Simulation summary

At the HSE06 ΔSCF on r²SCAN geometries level, an O atom (of a hydroxyl; neighbours Zn at 1.91 Å (which has 4 O), Zn at 2.03 Å (4 O); H at 1.005 Å; 1.0 Å from the defect) at interstitial H (charge -1; as a hydroxyl; nearest metals Zn at 2.4 Å, Zn at 2.4 Å, Ga at 2.6 Å, In at 2.9 Å and In at 3.5 Å) in reduced-density amorphous InGaZnO4 (ρ = 5.24 g cm⁻³) (remark: a learned potential made the glass; it may ionize in a larger cell; metals trap two of the electrons, and in HSE06 such forms are almost never as stable as charge +1; without the cell's charged background, about 0.2 eV higher per unit of positive charge) shows an O 1s core-level binding energy shift relative to the O average in the defect-free film of 0.20 eV. According to r²SCAN ΔSCF, a Zn vacancy defect adjacent to S on the O site (Vac_{Zn}–S_{O}) in ZnO (charge -2, atom: O with 3 Zn at 1.88 to 1.89 Å, 2.3 Å from the defect) (remark: such values missed their lab check) has an O 1s XPS chemical shift relative to the defect-free host of -1.86 eV, an initial-state term of ΔE_B(O 1s) (defective minus perfect crystal) of -1.91 eV and a final-state contribution to the O 1s core-level shift relative to the perfect crystal of 0.05 eV. According to HSE06 ΔSCF, an O atom (bonded to 2 Si at 1.62 Å with an angle of 142°; 5.5 Å into the amorphous SiO2 from the interface) in a stack of SiO2 on relaxed Si0.75Ge0.25(001) (remark: atoms' shifts narrowly missed their lab check; one small model of the interface; the alloy is an ordered stand-in) has an O 1s chemical shift from the average binding energy in the bulk-like region of the amorphous SiO2 of 0.09 eV. According to LAK ΔSCF on r²SCAN geometries, an O atom (bonded to 1 Ti at 2.01 Å and 3 Zr at 2.30 to 2.48 Å; 4.0 Å from the defect's centre; 2.1 Å into the monoclinic ZrO2(010) from the electrode's outer plane) at an O vacancy (2.0 Å into the monoclinic ZrO2(010) from the electrode's outer plane) in a stack of monoclinic ZrO2(010) between TiN(001) electrodes with 5.5 more O per nm² (remark: atoms' shifts narrowly missed their lab check; one small model of the interface; includes a wider rearrangement of the stack; atoms move off their sites; the defect has rebonded away from its first site) has an O 1s chemical shift relative to the same atom in the absence of the defect of -0.14 eV.